Computed values

r²SCAN predicts that a two-dimensional crystal of MnPS3 (+1.5% biaxial strain in its plane) has an electron affinity (EA) of 4.9 eV.
GGA-PBE predicts that ordered Ta0.5Nb0.5P in No. 5 has a volume of 16 Å^3/atom.
LDA predicts that VSnZrSe6 in P3m1 (remark: doubtful: it includes the strain energy of another functional's geometry) has an E_form of -0.7 eV per atom.
GGA-PBE gives Cr4CN3 in No. 47 (remark: doubtful: it includes the strain energy of another functional's geometry) an E_form of -0.2 eV per atom.
r²SCAN gives ZrRuSi in No. 189 (+1% biaxial strain in the (11-20) plane) a lattice strain perpendicular to the (11-20) planes of -0.754 %.
HSE06@PBE predicts that arsenopyrite-type RuSbS (-0.75% uniaxial strain along [010]) has a calculated lowest direct band-gap energy E_dir of 1.819 eV.
GGA-PBE predicts that AgAuRe2O8 in No. 82 (remark: doubtful: it includes the strain energy of another functional's geometry) has an E_form of -1.1 eV per atom.
PET-MAD-S 1.6 (machine-learned potential) predicts that Mo2P3F3 in Cmmm has a bulk modulus B of 99 GPa.